HSE06 gives Na2AcBiSe4 (P2/m) a volume of 28.8 Å³ per atom.

r2SCAN gives the Ag-Pt-Pd compound AgPtPd2 (No. 123) (using the MgPtPd2 cell parameters) a resistivity from phonons at 300 K (in the basal plane) of 6.805 μΩ cm, a resistivity from phonons at 300 K (along c) of 5.793 μΩ cm, an electron-phonon coupling constant λ of 0.311 and an electrons' mean free path at 300 K of 16.00 nm.

PET-OMat-S (machine-learned potential) gives the titanium niobium nitride TiNbN (No. 129) an elastic constant C44 of 90.74 GPa, a Poisson's ratio (Hill average) of 0.298, a longitudinal speed of sound in a polycrystal of 7.246 km/s, a transverse speed of sound in a polycrystal of 3.889 km/s and an elastic Debye temperature of 550.6 K.

PBEsol gives the calcium tin sulfide CaSn2S3 (No. 139) (+1.5% [100] uniaxial strain) an energy relative to the unstrained cell of 1.216 meV/atom and a uniaxial stress, positive in tension of 1.112 GPa.

PBEsol predicts that the Zr-Li compound Zr5Li (No. 123) has an elastic constant C33 of 58.19 GPa, an elastic constant C44 of 46.65 GPa, a Drude plasma energy (mean over directions) of 3.912 eV, a Drude plasma energy (in the basal plane) of 4.356 eV, a resistivity times mean free path, ρλ (mean over directions) of 11.64 10⁻¹⁶ Ω m² and a resistivity times mean free path, ρλ (in the basal plane) of 9.258 10⁻¹⁶ Ω m².

GW (G0W0@HSE06) predicts that CsRbLi4BiSb (Pmm2) has a calculated band gap of 1.51 eV.

LDA predicts that LuAuOS (No. 67) has a formation energy of -2.08 eV per atom.

TM gives SrAgZnGa (R3m) (on the lattice of SrPdZnGa) a density of states within about 0.2 eV of the Fermi level of 0.501 states/eV per atom and a mean Fermi velocity of 5.768 10⁵ m/s.

PBEsol predicts that Cd4HgSeTe4 (I-4m2) (remark: without LO-TO splitting) has a highest zone-center phonon frequency of 167 cm⁻¹.

TASK gives the francium potassium chloride FrKCl2 (No. 166) a calculated smallest direct gap of 7.819 eV.

HSE06 predicts that Cd2Hg2SeS3 (No. 5) has a calculated band gap of 1.05 eV.

r2SCAN gives Ca4Zn2SbAsBi2 (No. 8) a density of 5.455 g/cm³, a mean distance to the nearest neighbour of 2.869 Å, a lattice constant a of 17.23 Å, a lattice constant b of 4.498 Å, a lattice constant c of 7.114 Å and a β of the conventional cell of 90.16 °.

G0W0+BSE predicts that Mg2NH (No. 166) has a refractive index at 589 nm with excitons of 2.398.

HISS gives NaMoAl2F6 (Fm-3m) (on the lattice of NaMoTl2F6) a largest spin moment on one atom of 2.013 μB.

HSE06 predicts that the Ag-In-Sn compound AgInSn (No. 10) has a calculated band gap of 0.00 eV.

r2SCAN predicts that Ce2Co2Si3Ge3 (No. 5) has a formation energy of -0.58 eV per atom.